Calculated properties

DFT (r2SCAN) predicts that PaGaHgO5 (space group C2/c, #15) has an average volume of mercury atoms by Bader partitioning of 23.8 Å3, an average volume of gallium atoms by Bader partitioning of 9.5 Å3, an average volume of protactinium atoms by Bader partitioning of 16.0 Å3 and an average volume of oxygen atoms by Bader partitioning of 17.1 Å3. DFT (r2SCAN) predicts that Ga4AuIrSc2 (space group Amm2, #38) has a scandium 3d density of states at the Fermi energy per eV per scandium atom of 0.64, an iridium 5d density of states at the Fermi energy per eV per iridium atom of 0.37, a gold 5d density of states at the Fermi energy per eV per gold atom of 0.069, a gallium 4s density of states at the Fermi energy per eV per gallium atom of 0.020 and a gallium 4p density of states at the Fermi energy per eV per gallium atom of 0.22.